Simulation summary

Q: What does PBEsol ΔSCF on r²SCAN+rVV10 geometries give for an N atom (bonded to N, and to Si of the surface) of intact adsorbed N2O on bare Si(100) in the p(2×2) buckled-dimer reconstruction (coverage = 0.85/nm2) (remark: at best metastable, as a reacted form is lower; less sure, as electrons probably drifted into a level that the hole pulls down)?
A: The core-level N 1s binding energy (from the vacuum level of the adsorbate-free surface, calibrated to one measured line) is 402.55 eV.

Task: estimate the rev-vdW-DF2 result for F diffusion into the Si-terminated (112) surface of tetragonal WSi$_{2}$ (fluorine coverage 1.2 nm⁻², from the most favorable site on the surface to the most favorable one at most 2.15 Å beneath it) (remark: not checked against measurements; the saddle leads to a state with a displaced host atom).
Answer: rate prefactor (300 °C) 1.4e+12 s⁻¹